DFT results

[SevenNet-l3i5 (machine-learned potential)] NaAgPdH4 (space group P42/mmc) (remark: doubtful: it relaxed to a cell whose proportions differ from the given one's by over 8%): largest normal-mode wavenumber at the simulation cell's Brillouin-zone center = 1756 cm^-1, relative energy vs. I-4m2 ordering = 7.173 meV/atom